Calculated properties

gas-phase reaction Co(EtCp)2 → Co(EtCp)(CH3) + cyclo[C(CH2)CHCHCHCH] by ωB97M-V//PBE0-D3(BJ) (remark: not checked against measurements; a ground state's spin is unsure) -> ΔH$_{rxn}$ at 298 K 256.6 kJ/mol
4H-SiC, oxygen dopant on a carbon site (OC), 4H host, 1 × 10^20 cm^-3 spin-1/2 defects of charge +1 on hexagonal carbon sites, scattering by free electrons and holes omitted by HSE06 (partly with r2SCAN force constants) + T-matrix and Boltzmann transport (remark: the same calculation in r2SCAN missed its lab check on dopants that give free carriers; the defect's scattering is probably a little low; leaves out scattering by the defect's spin or reorientation; from a small supercell, whose images affect the defect strongly) -> avg. phonon-defect relaxation rate 1/τ$_{def}$ (f = 2 THz) 0.35 ns⁻¹, avg. phonon-defect relaxation rate 1/τ$_{def}$ (f = 3 THz) 2.1 ns⁻¹, avg. phonon-defect relaxation rate 1/τ$_{def}$ (f = 4 THz) 9.1 ns⁻¹, avg. phonon-defect relaxation rate 1/τ$_{def}$ (f = 6 THz) 150 ns⁻¹, avg. phonon-defect relaxation rate 1/τ$_{def}$ (f = 8 THz) 130 ns⁻¹, avg. phonon-defect relaxation rate 1/τ$_{def}$ (f = 12 THz) 86 ns⁻¹
Ca$_{3}$Ag$_{8}$ in #229, r2SCAN lattice parameters and atomic positions by DFT (PBEsol) -> mean Fermi velocity v$_{F}$ 5.50 ×10⁵ m/s
polar dissociation of an isolated FCN molecule to CF⁻ and N⁺ by electron impact, parent molecule: cyanogen fluoride by r2SCAN-D4//ωB97X-D3(BJ) (remark: not checked against measurements) -> thermochemical threshold E$_{th}$(0 K) 21.23 eV
clean Mo(110), reaction C2F3O* → CF3* + CO* at a full inhibitor layer of CF3COOH (bound by CF3COOH → C2OF3* + O* + ½ H2; 3.9 per nm²), slab cell with a surface area of 1.54 nm² by rev-vdW-DF2//r2SCAN+rVV10 (remark: r2SCAN+rVV10 missed its lab check on layers' densities and losses; the products may lie far above their lowest places) -> E$_{rxn}$, adsorbed final state 1.37 eV
amorphous InGaZnO_x (In/Ga/Zn molar ratio 3/1/1), In atom (bonded to 5 O and 1 H; to 5 O without the defect; 2.17 Å from the defect) at interstitial H (charge -1; as H on metal; nearest metals In at 1.8 Å, In at 2.2 Å, Ga at 2.9 Å, In at 3.0 Å and Zn at 3.7 Å) by r2SCAN meta-GGA (remark: not checked against measurements; a learned potential made the glass; usually not the lowest form at this charge; includes a lasting rearrangement of the glass; without the cell's charged background, about 0.2 eV higher per unit of positive charge; with the core hole its sign may differ) -> initial-state In 1s core-level binding energy shift relative to the In average in the defect-free film 0.09 eV, In 1s binding energy shift in the initial-state approximation, relative to the same atom without the defect -0.16 eV
trimethyl(pyrrolidino)silane adsorbed on TiN(111), with a full layer of O in the places of the next N, and H on one O in three, not dissociated, surface concentration 1.08E14 cm-2 by r2SCAN+rVV10 (remark: an idealized termination; at best metastable, as a reacted form is lower in r2SCAN+rVV10) -> adsorbate charge state from Bader charge analysis (net charge, electron gain negative) 0.04 e, change in surface work function due to the adsorbate 0.01 eV
gas-phase dissociative electron attachment e⁻ + Si(NH2)(NMe2)2 → Si(NMe2)2 + NH2⁻ by PBE0-D3(BJ)//ωB97X-D3(BJ) (remark: not checked against measurements) -> thermochemical threshold E$_{th}$(0 K) 2.04 eV
gas-phase reaction ScBr → Sc + Br by a collision-limit estimate on ωB97M(2)//PBE0-D3(BJ) (remark: not checked against measurements; a ground state's spin is unsure) -> upper-bound log10 k(p→∞) at 200 °C, with k in s⁻¹ -24.6, upper-bound log10 k(p→∞) at 300 °C, with k in s⁻¹ -17.7, upper-bound log10 k(p→∞) at 400 °C, with k in s⁻¹ -12.8
alpha-Al2O3 in R-3c, Ru on Al's site, net spin 2 μB at charge -3 and 1 μB at charge -4, in a metastable form at charge -3 by r2SCAN meta-GGA (remark: one charge is never the lowest (negative U); an unsure charge correction; one vibration describes it poorly; from an extrapolated curve; such barriers missed their lab check, and real ones can be far lower) -> Marcus barrier height for electron trapping at the defect with charge -3 0.63 eV, non-radiative hole-capture barrier by Marcus theory, starting from charge state -4 1.39 eV
platinum dialuminide (PtAl₂) in Fm3̄m, chlorine at the platinum position by r2SCAN meta-GGA -> relaxation volume V$_{rel}$ calculated with a supercell of 192 lattice sites 14.6 Å³, shortest defect–Al distance 2.87 Å, Bader charge of the Cl defect atom -1.05 e
subsurface O_i beneath Al/Sc-terminated Al$_{3}$Sc(111), energetically most favourable site 2.15–4.3 Å into the slab, at 1.1 O atoms per square nanometre by RPBE on rescaled rev-vdW-DF2 geometries (remark: the same calculation in rev-vdW-DF2 missed its lab check on pure metals) -> E$_{abs}$ (O reference: H$_{2}$O(g) − H$_{2}$(g), exothermic if < 0) -0.28 eV, energy with respect to surface-adsorbed O 1.53 eV
amorphous InGaZnO4 of low density (5.24 g/cm³), O atom (neighbours Ga at 1.87 Å (which has 3 O), In at 2.11 Å (4 O), In at 2.22 Å (4 O); 2.26 Å from the defect) at an O vacancy holding one H (charge +1; as H on metal; the missing O was bonded to 1 In, 1 Ga and 1 Zn; nearest metals Ga at 1.6 Å, Zn at 2.1 Å, In at 2.5 Å, Zn at 3.0 Å and In at 3.6 Å) by r2SCAN ΔSCF (remark: not checked against measurements; a learned potential made the glass; without the cell's charged background, about 0.2 eV higher per unit of positive charge) -> oxygen 1s core-level binding energy minus its mean value in the film without defects 0.25 eV
the gas-phase ligand exchange Hf(CH3O)4 + BH3 → HfH(CH3O)3 + BH2OCH3 by PW6B95-D3(BJ)//ωB97X-D3(BJ) (remark: not checked against measurements) -> heat of reaction ΔH at 298 K 1.2 kJ/mol
the reaction Nb(CH3)3Cl2* + SiI3* → Nb(CH3)3Cl* + SiClI3* on Si-terminated NbSi2(10-12) by optB88-vdW//rev-vdW-DF2 (remark: this method puts whole depositions too far uphill) -> reaction energy with each species adsorbed separately 0.89 eV
near-interface O vacancy in Al$_{2}$O$_{3}$/Al$_{0.25}$Ga$_{0.75}$N(0001), 0.8 Å into the amorphous Al2O3 from interface 1, the Ga face, (0001), of Al0.25Ga0.75N against Al2O3, total charge 0, reaction: the O vacancy + H2 → 2 H on its cations by r2SCAN meta-GGA (remark: one path at one site in one model; an end point may not be fully relaxed; more than one step, with one saddle converged; not checked against measurements) -> forward reaction barrier 0.60 eV
Mg in I4/mmm by r2SCAN with spin–orbit coupling (remark: not checked against measurements; the lattice has imaginary phonons at 295 K in one or more functionals) -> product of bulk resistivity and electron mean free path for current along a, with constant mean free path 8.20 ×10⁻¹⁶ Ω m², (ρ₀λ)_c, constant mean free path 8.16 ×10⁻¹⁶ Ω m², direction-averaged ρ₀λ product (constant mean free path approximation) 8.19 ×10⁻¹⁶ Ω m²
Si(GeH$_{3}$)(OH)$_{2}$-GeH$_{3}$ + ClO⁻ reaction in aqueous solution (Si–Ge bond oxidation, SiGe cluster model), extra explicit H2O: 3, etchant: 1 mol/L, reaction type: multistep oxidation by ωB97M-V/SMD//B3LYP-D4 (remark: this method missed its lab check) -> G(reactant complex) − G(separated reactants) at 25 °C 15.8 kJ/mol, ΔG of the adduct intermediate with respect to the separate reactants at 25 °C 26.7 kJ/mol, Gibbs energy of the second transition state relative to the separated reactants (Ge-O forms, Si-Ge breaks and O-Cl breaks, 25 °C) 40.0 kJ/mol, ΔG$_{PC}$ relative to isolated reactants (T = 25 °C) -438.3 kJ/mol
Zn(Me-amd)(C2H5) adsorbed on Ni(111), Me-amd: N,N'-dimethylacetamidinate by r2SCAN+rVV10//rev-vdW-DF2 (remark: the same calculation in rev-vdW-DF2 missed its lab check on binding energies; some starts fell apart, so it may be short-lived) -> Gibbs free energy change on adsorption (harmonic) at 200 °C and 10 Pa -1.25 eV, Gibbs free energy change on adsorption (harmonic) at 300 °C and 10 Pa -0.91 eV, Gibbs free energy change on adsorption (harmonic) at 400 °C and 10 Pa -0.57 eV
borophosphosilicate glass with three B and two P to 14 Si (modelled as Si28B6P4O75), reaction P=O + NH3 → P(NH2)-OH of one molecule with one P=O bond, at one 1.46 Å bond picked for a low product, with the attacked P bonded to 4 O, and the double bond's O to 1 P by PBE0-D3(BJ) on r2SCAN+rVV10 geometries (remark: not checked against measurements; the glass is a bond-switching model; other bonds change too) -> relative energy ΔE of the reactant complex (free gas + empty glass = 0) -1.51 eV
HfN in #225, interstitial fluorine diffusion, at 1 bar F$_{2}$, assuming a dilute solution and no compound formation by r2SCAN+rVV10 + harmonic transition-state theory on rescaled r2SCAN geometries and vibrations (remark: not checked against measurements) -> log10 P (permeability in atoms/m/s, T = 100 °C) -8.7, log10 P (permeability in atoms/m/s, T = 400 °C) 3.2, log10 P (permeability in atoms/m/s, T = 800 °C) 8.7
bixbyite In$_{2}$O$_{3}$ in #206, copper dopant on an indium site (CuIn), charge +1, spin 3/2, on the In site with 6 O at a mean 2.18 Å, about C1 symmetry, nucleus: O with 1 Cu at 2.02 Å and 2 In at 2.26 to 2.37 Å, 2.02 Å from the atom with the most spin by r2SCAN on HSE06 geometries (remark: the ground state is unsure) -> quadrupolar coupling constant χ of oxygen-17 -9.47 MHz, N↑ − N↓ in the atom's Voronoi cell 0.752 electrons
clean Cu(110), reaction aniline → NHPh* + H* (by N-H scission), slab cell with a surface area of 1.08 nm² by rev-vdW-DF2//r2SCAN+rVV10 (remark: not checked against measurements) -> annealed-surface reaction energy, separated reactants to adsorbed products -0.96 eV
gaseous GaMeI2, name: diiodo(methyl)gallium by binary-encounter-Bethe (BEB) theory on Hartree-Fock orbitals with an ωB97M-V threshold (remark: not checked against measurements) -> total electron-impact ionization cross section at 70 eV 15.8 Å², total electron-impact ionization cross section at 100 eV 14.7 Å², total electron-impact ionization cross section at 200 eV 11.1 Å², total electron-impact ionization cross section at 500 eV 6.35 Å², total electron-impact ionization cross section at 1000 eV 3.86 Å²
amorphous SiO$_{2}$ with 4.1 OH per 100 Å² of surface, reaction O-H* + Ru(EtCp)2 → O-Ru(EtCp)* + EtCpH (Ru(EtCp)2 = bis(ethylcyclopentadienyl)ruthenium) at a full inhibitor layer of 1,3-dimethylimidazol-2-ylidene (bound by IMe + H* → C5H9N2*; 0.7 per nm²), 1.45 nm² surface unit cell, gas-phase pressure of 10 Pa by transition-state theory on HSE06-D3(BJ)//r2SCAN+rVV10 (remark: not checked against measurements; one patch of a glass that a learned potential made; the slab has a lower form; with estimated vibrations) -> activation energy for reaction out of the adsorbed state from the Arrhenius equation at 250 °C 2.24 eV, log10(k/s⁻¹) from the adsorbed state at 250 °C -10.5, log10 of the back-reaction rate constant in s⁻¹ at 250 °C 5.2, activation energy from the local Arrhenius slope for gaseous product desorption at 250 °C 1.57 eV, log10 of the rate coefficient for desorption of the gaseous product in s⁻¹ at 250 °C 2.6, log10 of forward reaction events per site per second at 250 °C, disregarding the reverse reaction -14.7
neutral Be atom interacting with a neutral Sr atom in vacuum, head-on approach along the lowest potential curve found, at the stated c.m. energy by scalar-relativistic CCSD(T) (remark: not checked against measurements) -> apsis of the collision at 30 eV 1.100 Å, apsis of the collision at 100 eV 0.790 Å, apsis of the collision at 300 eV 0.543 Å, apsis of the collision at 1000 eV 0.3443 Å, apsis of the collision at 3000 eV 0.201 Å
an O vacancy in amorphous In-Ga-Zn oxide (In:Ga:Zn = 4:1:1), Fermi level at the conduction band minimum, against ½O2 by HSE06 hybrid DFT (remark: a learned potential made the glass; not checked against measurements) -> sample-to-sample standard deviation of E$_{form}$ at the most favourable site, charge state +2 0.34 eV, sample-to-sample standard deviation of E$_{form}$ at the most favourable site, charge state 0 0.14 eV
gas-phase reaction WF6 + cyclo[CH2SiH2CH2SiH2] → W(CH2SiH2CH2SiH2F)F5, second reactant: a molecular model of a carbosilane ring of two Si; surface modeled: a low-k organosilicate by ωB97M-V//ωB97X-D3(BJ) (remark: not checked against measurements) -> activation enthalpy at 298 K relative to the separated reactants on the singlet surface 143.5 kJ/mol
reaction TiBr4* + Si* → TiBr3* + SiBr* on Si/Ti-terminated C54-TiSi2(131) (axes a < b < c) by optB88-vdW//rev-vdW-DF2 (remark: this method puts whole depositions too far uphill) -> reaction energy with each species adsorbed separately 0.42 eV
amorphous indium gallium zinc oxide (In:Ga:Zn = 2:2:1 in atomic ratio) with interstitial hydrogen, E$_{F}$ − E$_{CBM}$ = 0, Δμ = 0 with respect to ½H$_{2}$ by HSE06 (relaxed in HSE06) (remark: a learned potential made the glass; not checked against measurements) -> standard deviation of the site-dependent formation energy for the charge state q = +1 0.25 eV, width (standard deviation) of the distribution of formation energies over sites for charge -1 (hydride centers only at -1) 0.40 eV
oxygen vacancy in amorphous In–Ga–O (In:Ga = 1:5), averaged over samples, E$_{F}$ at the CBM, relative to ½O$_{2}$ by r2SCAN meta-GGA (remark: a learned potential made the glass; not checked against measurements) -> formation energy of the most stable site plus percolation barrier for migration, charge +2 4.12 eV
NH$_{2}$OH + Si(OH)$_{2}$(OSiH$_{3}$)$_{2}$ → Si(OH)$_{2}$(ONH$_{2}$)(OSiH$_{3}$) + SiH$_{3}$(OH) (in water), solutes in molecular (undissociated) form, 1 M in pure water, implicit solvation only by ωB97M-V/C-PCM//B3LYP-D4 (remark: checked against only a few measurements) -> Δ$_{r}$G(25 °C) 23.0 kJ/mol